Computed values

Q: What does r2SCAN+D4 give for SiH2Br2 in Aea2?
A: The magnetic moment is 0.00 μB per atom.